DFT results

When the reaction Si-H* + aniline → Si-NHPh* + H2 on α-cristobalite SiO2(101) with 4.9 Si-H per nm² (1.63 nm² cell, gas at 10 Pa) is calculated with transition-state theory on HSE06-D3(BJ)//r2SCAN+rVV10 (remark: not checked against measurements), the log10 of the desorption rate constant of the gaseous product in s⁻¹ at 250 °C is 11.9. When the reaction N-H* + MoCl5 → N-MoCl4* + HCl at a full inhibitor layer of butylamine (bound by BuNH2 → C4H11N*; 1.7 per nm²) on a-Si3N4 surface bearing 4.3 NH2 groups and 4.3 NH groups per nm² (1.16 nm² cell, gas at 10 Pa) is calculated with transition-state theory on rev-vdW-DF2//r2SCAN+rVV10 (remark: not checked against measurements; its edge-sharing tetrahedra may be unusually reactive; its electronic state is in doubt; one patch of a glass that a learned potential made; the separated products may be too high; the slab has a lower form; with estimated vibrations), the log10 of the desorption rate constant of the gaseous product in s⁻¹ at 400 °C is 12.4. We ran transition-state theory on optB88-vdW//r2SCAN+rVV10 on the reaction Cl* + SiHCl3 → H* + SiCl4 on 2×1 reconstruction of the Si0.5Ge0.5 (100) surface terminated with one chlorine per dimerized atom (1.22 nm² cell, gas at 10 Pa) (remark: not checked against measurements; one random arrangement of the alloy) and found that its log10 of the desorption rate constant of the gaseous product in s⁻¹ at 250 °C is 12.3.